[r2SCAN meta-GGA] Pd7SnSb2 (space group I4/mmm), neutral Pd vacancy (8-fold site), 30-atom cell: density of states within about 0.4 eV of the Fermi level = 0.361 states/eV per atom
[r2SCAN meta-GGA] Au2Yb (space group I4/mmm, #139) (remark: doubtful): density of states within about 0.4 eV of the Fermi level = 5.031 states/eV per atom
[r2SCAN-L] Mo3Re2S10 (space group Cm) (remark: doubtful: the average over energy may be far from the value at the Fermi level itself, and can even change the other way): density of states within about 0.4 eV of the Fermi level = 0.377 states/eV per atom
[r2SCAN+D3(BJ)] W3TaS2Se6 (space group Pm, #6), Sb_Se defect (site 5 of 6), 1 in 12: density of states within about 0.4 eV of the Fermi level = 0.434 states/eV per atom
[r2SCAN+D3(BJ)] Zn2Ir2LaB (space group P4/mmm, #123), Y_La defect, 1 in 4: density of states within about 0.4 eV of the Fermi level = 0.261 states/eV per atom
[r2SCAN+rVV10] BiCu2Pd9 (space group P4/mmm, #123), Ni_Pd defect (site 2 of 4), 1 in 18: density of states within about 0.4 eV of the Fermi level = 0.715 states/eV per atom, spin polarisation near the Fermi level = -9.32 %, net spin moment of the cell = 2.466 μB, largest spin moment on one atom = 1.174 μB
[HSE06 hybrid DFT] WNb4TiC4 (space group P-1, #2): density of states within about 0.4 eV of the Fermi level = 0.315 states/eV per atom
[GGA-PBEsol] Ga6Ag2Pt7PdLa4 (space group I-42m, #121): density of states within about 0.4 eV of the Fermi level = 0.544 states/eV per atom, energy of mixing from La2Pd4AgGa3 and La2Pt4AgGa3 in the P-4m2 structure = -4.270 meV/atom
[rev-vdW-DF2] Mg3Ag4Al (space group R-3m), neutral Mg-on-Ag antisite (8-fold site), 32-atom cell: density of states within about 0.4 eV of the Fermi level = 0.248 states/eV per atom
[DFT-LDA] AlNb4C2As (space group P-6m2, #187): density of states within about 0.4 eV of the Fermi level = 0.380 states/eV per atom
[GGA-PBEsol] TiNb2Hf2C5 (space group R3m, #160), Ta_Ti defect, 1 in 4: density of states within about 0.4 eV of the Fermi level = 0.286 states/eV per atom
[SOGGA] cubic ReO3 (space group Pm-3m, #221): density of states within about 0.4 eV of the Fermi level = 0.233 states/eV per atom
[rSCAN] Al2Pd (space group Fm-3m, #225), Ca_Pd defect, 12.5% Ca: density of states within about 0.4 eV of the Fermi level = 0.319 states/eV per atom
[r2SCAN+D3(BJ)] SnSc2Mg (space group P4/mmm, #123), neutral Sc_Sn defect, 32-atom cell: density of states within about 0.4 eV of the Fermi level = 0.947 states/eV per atom
[GGA-PBEsol] La4ZnCdAs8 (space group I-42m): density of states within about 0.4 eV of the Fermi level = 0.262 states/eV per atom
[r2SCAN meta-GGA] Mn3GaC (space group R-3m), Hg substituting for Ga, 1 in 7: density of states within about 0.4 eV of the Fermi level = 0.458 states/eV per atom, spin polarisation near the Fermi level = -30.23 %, net spin moment of the cell = 68.63 μB, largest spin moment on one atom = 3.183 μB
[r2SCAN meta-GGA] Y2ZnAl (space group Fm-3m), Ag substituting for Zn, 1 in 8: density of states within about 0.4 eV of the Fermi level = 0.581 states/eV per atom
[rev-vdW-DF2] MoTaS4 (space group R3m, #160), neutral H_i defect, 24-atom cell: density of states within about 0.4 eV of the Fermi level = 0.247 states/eV per atom
[HSE06 hybrid DFT] GaSiTe4 (space group I-4, #82), Ge_Ga defect, 1 in 8 (remark: doubtful: the cells may differ in a second way, such as a distortion that only some of them made, so their differences needn't come from the stated change): density of states within about 0.4 eV of the Fermi level = 0.506 states/eV per atom
[BEEF-vdW] AgIrMoW (space group Pmm2, #25): density of states within about 0.4 eV of the Fermi level = 0.751 states/eV per atom
[DFT-LDA] Co5Rh3Ru4 (space group P3m1, #156): density of states within about 0.4 eV of the Fermi level = 1.295 states/eV per atom, spin polarisation near the Fermi level = -0.58 %, largest spin moment on one atom = 1.621 μB
[r2SCAN+rVV10] Sn3Pd12Mo (space group P4/mmm, #123), Pb_Sn defect (site 1 of 2), 1 in 6: density of states within about 0.4 eV of the Fermi level = 0.414 states/eV per atom, spin polarisation near the Fermi level = 28.78 %, net spin moment of the cell = 2.451 μB, largest spin moment on one atom = 1.121 μB
[GGA-PBEsol] Ba2InGa7 (space group P-4m2), neutral Ba-on-Ga antisite (site 2 of 5), 30-atom cell: density of states within about 0.4 eV of the Fermi level = 0.313 states/eV per atom
[HSEsol] InCu4Mg (space group F-43m, #216), Ag_Cu defect, 1 in 16: density of states within about 0.4 eV of the Fermi level = 0.329 states/eV per atom